r2SCAN meta-GGA predicts that monoclinic LaSiO3 (P21/c) has a theoretical density of 4.74 g/cm^3, an energy relative to competing phases of 43 meV atom⁻¹ and an E_coh of 6.74 eV atom⁻¹.
r2SCAN meta-GGA gives hexagonal MgZr7Al6 (P-6m2) a theoretical density of 4.99 g/cm^3, an energy relative to competing phases of 53 meV atom⁻¹, an E_coh of 4.94 eV atom⁻¹ and a DOS(EF) of 0.43 per eV per atom.
r2SCAN meta-GGA gives orthorhombic PtAg2S (Cmcm) a theoretical density of 10.46 g/cm^3, an energy relative to competing phases of 119 meV atom⁻¹, an E_coh of 3.75 eV atom⁻¹ and a DOS(EF) of 0.13 per eV per atom.
r2SCAN meta-GGA predicts that orthorhombic ordered Cd0.5Zn0.5Se0.5S0.5 (Pna21) has a theoretical density of 5.02 g/cm^3, an energy relative to competing phases of 28 meV atom⁻¹ and an E_coh of 2.85 eV atom⁻¹.
r2SCAN meta-GGA gives cubic Pd6Cu4Au6B (Im-3m) a theoretical density of 13.73 g/cm^3, an energy relative to competing phases of 2 meV atom⁻¹, an E_coh of 4.09 eV atom⁻¹ and a DOS(EF) of 0.34 per eV per atom.
r2SCAN meta-GGA predicts that Sr3Sc4O9 (R3) has a theoretical density of 4.45 g/cm^3, an energy relative to competing phases of 39 meV atom⁻¹ and an E_coh of 6.47 eV atom⁻¹.
r²SCAN+rVV10 gives orthorhombic cesium auride (Cmmm) a theoretical density of 7.56 g/cm^3 and an E_coh of 2.60 eV atom⁻¹. Experiment gives CsAu (CsCl type, Pm-3m) a density of 7.065 g/cm³.
r²SCAN+rVV10 gives monoclinic PrCuS2 (P21/c) a theoretical density of 5.57 g/cm^3 and an energy relative to competing phases of -34 meV atom⁻¹.
r2SCAN meta-GGA predicts that tetragonal ZrNbSi (P4/nmm) has a theoretical density of 6.46 g/cm^3, an energy relative to competing phases of 13 meV atom⁻¹, an E_coh of 6.39 eV atom⁻¹ and a DOS(EF) of 0.41 per eV per atom.
r2SCAN meta-GGA gives KNdTe2 (R-3m) a theoretical density of 4.82 g/cm^3 and an energy relative to competing phases of -146 meV atom⁻¹.
r2SCAN meta-GGA gives monoclinic Ca2PaN3 (C2/m) a theoretical density of 6.36 g/cm^3, an energy relative to competing phases of -117 meV atom⁻¹ and an E_coh of 5.83 eV atom⁻¹.
r2SCAN meta-GGA predicts that monoclinic Pd5Bi2 (C2/m) has a theoretical density of 12.47 g/cm^3, an energy relative to competing phases of -8 meV atom⁻¹, an E_coh of 3.84 eV atom⁻¹ and a DOS(EF) of 0.40 per eV per atom.
r2SCAN meta-GGA gives orthorhombic HfGeSi (Cmcm) a theoretical density of 9.10 g/cm^3, an E_coh of 5.52 eV atom⁻¹ and a DOS(EF) of 0.21 per eV per atom.
r²SCAN+U predicts that GdFeO3-type lanthanum vanadite has a theoretical density of 6.50 g/cm^3.
r2SCAN meta-GGA gives trigonal Ba3Ga2WO9 (P-3m1) a theoretical density of 7.53 g/cm^3, an energy relative to competing phases of 48 meV atom⁻¹ and an E_coh of 5.69 eV atom⁻¹.
r2SCAN meta-GGA predicts that monoclinic YHf3N5 (Cm) has a theoretical density of 9.46 g/cm^3, an energy relative to competing phases of 24 meV atom⁻¹ and an E_coh of 7.16 eV atom⁻¹.
LAK gives triclinic Mg11Be12Al3Si23P47 (P1) a theoretical density of 2.33 g/cm^3 and an energy relative to competing phases of 88 meV atom⁻¹.
r2SCAN meta-GGA predicts that tetragonal CrNiPt2 (P4/mmm) has a theoretical density of 15.22 g/cm^3, an energy relative to competing phases of 28 meV atom⁻¹, an E_coh of 5.16 eV atom⁻¹ and a DOS(EF) of 0.75 per eV per atom.
r2SCAN meta-GGA gives cubic MgIr2S4 (Fd-3m) a theoretical density of 6.82 g/cm^3, an energy relative to competing phases of 32 meV atom⁻¹ and an E_coh of 4.78 eV atom⁻¹.
r2SCAN meta-GGA predicts that Cu5Sc3In2O10 (C2/m) has a theoretical density of 5.32 g/cm^3, an energy relative to competing phases of 36 meV atom⁻¹ and an E_coh of 5.29 eV atom⁻¹.
r2SCAN meta-GGA predicts that K4Cu2Te2S (P-1) has a theoretical density of 3.27 g/cm^3, an energy relative to competing phases of 49 meV atom⁻¹ and an E_coh of 2.96 eV atom⁻¹.
r²SCAN+rVV10 gives orthorhombic SrBi2Se4 (Pnma) a theoretical density of 6.68 g/cm^3, an energy relative to competing phases of 11 meV atom⁻¹ and an E_coh of 3.52 eV atom⁻¹.
r²SCAN+U gives orthorhombic ZnNiSnO4 (Imma) a theoretical density of 6.39 g/cm^3 and an energy relative to competing phases of 7 meV atom⁻¹.
r2SCAN meta-GGA predicts that monoclinic SrCu2ThS4 (C2/m) has a theoretical density of 4.97 g/cm^3 and an E_coh of 4.94 eV atom⁻¹.
r2SCAN meta-GGA predicts that tetragonal Ba3PdAu2Al9 (P4/nmm) has a theoretical density of 5.61 g/cm^3, an energy relative to competing phases of 34 meV atom⁻¹, an E_coh of 3.79 eV atom⁻¹ and a DOS(EF) of 0.45 per eV per atom.
r2SCAN meta-GGA predicts that rhombohedral TiV4O12 (R-3) has a theoretical density of 2.80 g/cm^3, an energy relative to competing phases of 24 meV atom⁻¹ and an E_coh of 5.99 eV atom⁻¹.
r2SCAN meta-GGA gives orthorhombic beryllium silicon nitride (Pca21) a theoretical density of 3.13 g/cm^3 and an E_coh of 5.87 eV atom⁻¹. In the lab, BeSiN2 (wurtzite, P63mc) shows a density of 3.24 g/cm³ (calculated from lattice parameters, X-ray).
r2SCAN meta-GGA predicts that ThZrSb (P4/nmm) has a theoretical density of 9.06 g/cm^3, an E_coh of 5.51 eV atom⁻¹ and a DOS(EF) of 0.594 per eV per atom.
r2SCAN meta-GGA gives rhombohedral KZr2N2Se2 (R-3m) a theoretical density of 5.08 g/cm^3, an energy relative to competing phases of 129 meV atom⁻¹, an E_coh of 5.39 eV atom⁻¹ and a DOS(EF) of 0.33 per eV per atom.
r2SCAN meta-GGA predicts that Co2Si5 (P-3m1) has a theoretical density of 4.58 g/cm^3, an energy relative to competing phases of 32 meV atom⁻¹, an E_coh of 5.00 eV atom⁻¹ and a DOS(EF) of 0.26 per eV per atom.
GGA-PBEsol predicts that Zr6AuSn2 (P-62m) has a theoretical density of 8.33 g/cm^3, an energy relative to competing phases of 39 meV atom⁻¹ and a DOS(EF) of 0.83 per eV per atom.
r²SCAN+rVV10 predicts that rhombohedral PbZnF6 (R-3) has a theoretical density of 6.07 g/cm^3, an energy relative to competing phases of -22 meV atom⁻¹ and an E_coh of 3.58 eV atom⁻¹.